WC run on Ge2TiSnO6 (Fm-3m) finished: theoretical band gap = 1.79 eV
r2SCAN meta-GGA run on Ta4ZnTlC2 (P-6m2) finished: density of states within about 0.2 eV of the Fermi level = 0.376 states/eV per atom
PET-OMAD-S (machine-learned potential) run on Nb-Au compound Nb8Au (I4/mmm), +2% (001) biaxial strain finished: volume = 17.8 Å³/atom
HSE06 hybrid DFT run on zinc-blende CdS (F-43m), +1% uniaxial strain along [110] finished: density = 4.693 g/cm³, mean distance to the nearest neighbour = 2.550 Å, shortest distance from S to its first shell of neighbours = 2.550 Å, longest distance from S to its first shell of neighbours = 2.553 Å, mean transverse strain = -0.354 %; vs experimental value: unstrained CdS (β, zincblende, F-43m): density = 4.87 g/cm³
r2SCAN meta-GGA run on indium gallium phosphide (In5GaP6) (P3m1), -1% (0001) biaxial strain finished: theoretical band gap = 0.91 eV
rev-vdW-DF2 run on titanium manganese telluride (TiMn2Te6) (C2/m), shear strain of +1.5% between the [010] and [001] directions finished: net magnetic moment = 0.54 μB/atom
DFT (PBEsol) run on SrPb4Te2Se3 (Cm) (remark: doubtful) finished: mean electron effective mass = 0.22 m_e
sX-LDA run on calcium iron niobium oxide (Ca3FeNb2O9) (P-3m1) finished: theoretical band gap = 0.00 eV